With r2SCAN+U shifted to the HSE06 gap, we obtain for Fe₂Ti₃Sn(PO₄)₆ (P1, no. 1) a long-wavelength index of refraction of 1.85, an electronic contribution to the dielectric constant of 3.42, a n at 589 nm of 1.72, a Δn(λ → ∞) of 0.272, a birefringence (λ = 589 nm) of 0.135 and a direct-transition absorption onset at α = 1 × 10⁴ cm⁻¹ of 1.42 eV.